Simulation summary

We ran DFT (PBEsol) on Mn₄Pd₈MgGaBi₂ (C2/m) and found that its longitudinal sound velocity vl (polycrystalline) is 3.909 km s⁻¹, its polycrystalline transverse sound velocity is 1.490 km s⁻¹ and its Debye characteristic temperature from elastic data is 200.0 K.
When MgHfNi4 (F-43m) is calculated with revTPSS, the volume per atom is 12.8 A^3/atom.
We ran rev-vdW-DF2 on CsAu (Pm3̄m) (at 8 GPa) and found that its reciprocal of the direction-averaged inverse hole effective mass is 0.046 m0.
When NbWMoSe₆ (P3m1) is calculated with r2SCAN+rVV10, the E_f is -0.77 eV per atom.
We ran DFT-LDA on Ba3PbO4 (Cmmm) and found that its volume per atom is 19.2 A^3/atom.
When Mg₂GdAg (I4/mmm) (at 3 GPa) is calculated with DFT (PBEsol), the volume change is -5.014 %.
We ran DD-r2SCANH on ScSbSe₃ (P2₁/m) (biaxially strained by +0.8% in the (001) plane) and found that its computed minimum direct band gap is 1.619 eV.
We ran r2SCAN meta-GGA on CaLaNi₂Si₄ (Amm2) and found that its a is 4.007 Å, its lattice constant b is 4.165 Å, its lattice parameter c is 16.67 Å, its density is 4.879 g/cc and its mean nearest-neighbour (NN) spacing is 2.512 Å.
When MgCd5ZnTe7 (R3m) is calculated with r2SCAN meta-GGA, the me* is 0.11 m0.
When Sc7Ni2Te2 (Imm2) (+3% uniaxial strain along [100], other dimensions held) is calculated with HSE06 hybrid DFT, the computed energy band gap is 0.00 eV.
We ran vdW-DF2 on Cs₃Cu₂I (P4/mmm) (constrained to the Cs₃Au₂I lattice) and found that its computed energy band gap is 0.96 eV.
When Ti3MoRu2 (P4/mmm) is calculated with DFT (PBEsol), the elastic tensor component C33 is 373.5 GPa, the elastic tensor component C44 is 76.98 GPa, the Poisson's ratio (Voigt–Reuss–Hill average) is 0.321, the longitudinal sound velocity vl (polycrystalline) is 6.293 km s⁻¹, the polycrystalline transverse sound velocity is 3.230 km s⁻¹ and the Debye characteristic temperature from elastic data is 441.7 K.
We ran HSE06 hybrid DFT on Mo₂TiSe₆ (P3̄1m) (constrained to the Zr₂TiSe₆ lattice) and found that its magnetic moment per atom is 0.44 μ_B/atom.
We ran DFT (PBEsol) on Er2CF2 (P-3m1) and found that its computed energy band gap is 0.00 eV.
When GaAl₃P₂Sb₂ (Amm2) (uniaxially strained by -3% along [001], zero transverse strain) is calculated with r2SCAN meta-GGA, the me* is 0.22 m0.
We ran r2SCAN meta-GGA on Y5Nb2O12 (C2/m) and found that its volume per atom is 13.4 A^3/atom.
We ran HSE06+D3(BJ) on C22H10Cl4N2 (P-1) (at 4 GPa) and found that its computed energy band gap is 1.96 eV.
We ran r2SCAN meta-GGA on Zr₂CoSi₂ (C2/m) (uniaxial strain ∥ [001]: -1.5%) and found that its volume per atom is 15.8 A^3/atom.
We ran r2SCAN meta-GGA on C6H8O4 (P1) and found that its reciprocal of the direction-averaged inverse hole effective mass is 4.961 m0.
When Pd2SeS3 (P21) is calculated with r2SCAN+rVV10, the minimum distance from Se to its nearest neighbors is 2.240 Å and the first-shell Se bond distance (max.) is 2.433 Å.
When NiCu₅ (Cmmm) (at 2.5 GPa) is calculated with HISS, the D(E) averaged from about 0.2 eV below to about 0.2 eV above EF is 0.216 states/eV per atom.
We ran DFT (PBE) on Mn2Zr3SiSn3 (P63/mcm) and found that its a is 8.492 Å and its lattice parameter c is 5.707 Å.
When CrPt6In (P4/mmm) is calculated with DFT (PBEsol), the volume per atom is 15.1 A^3/atom.
We ran DFT (PBEsol) on Ir₂Ga₅ (C2/c) (uniaxial strain ∥ [010]: -1%) and found that its D(E) averaged from about 0.4 eV below to about 0.4 eV above EF is 0.193 states/eV per atom, its ΔE vs. the undeformed cell is 0.905 meV atom⁻¹ and its uniaxial stress (tension positive) is -1.797 GPa.
When Ni₂AgAl₄ (R3m) is calculated with MACE-MPA-0 (machine-learned potential), the volume per atom is 14.5 A^3/atom.
We ran DFT (PBEsol) on TlTaO₄ (P2/c) and found that its Hill shear modulus is 51.36 GPa, its aggregate Young's modulus Y (VRH) is 138.1 GPa, its Poisson's ratio (Voigt–Reuss–Hill average) is 0.344, its longitudinal sound velocity vl (polycrystalline) is 4.729 km s⁻¹ and its polycrystalline transverse sound velocity is 2.303 km s⁻¹.
When ScAgHfS₄ (Imma) (uniaxially strained by -3% along [010], zero transverse strain) is calculated with DFT (PBEsol), the ΔE vs. the undeformed cell is 7.079 meV atom⁻¹ and the uniaxial stress (tension positive) is -3.569 GPa.
When Sr2Ca2Cr3O10 (I4/mmm) is calculated with PBE+U, the volume per atom is 11.9 A^3/atom.
We ran PET-MAD-S 1.6 (machine-learned potential) on Ti₂V₂C₃ (C2/m) (biaxially strained by -0.75% in the (001) plane) and found that its volume per atom is 10.7 A^3/atom.
We ran WC on Sc₃Sn (Pm3̄m) and found that its bulk elastic modulus is 70 GPa.
When CuMn₂NbO₆ (R3) is calculated with r2SCAN meta-GGA, the Hill shear modulus is 48.40 GPa, the aggregate Young's modulus Y (VRH) is 128.2 GPa, the maximum spin magnetic moment on a single atom is 4.215 μ_B, the Poisson's ratio (Voigt–Reuss–Hill average) is 0.325, the longitudinal sound velocity vl (polycrystalline) is 5.793 km s⁻¹ and the polycrystalline transverse sound velocity is 2.950 km s⁻¹.
When Mg3LuAl2N3O3 (C2/m) is calculated with SevenNet-0 (machine-learned potential), the bulk elastic modulus is 160 GPa.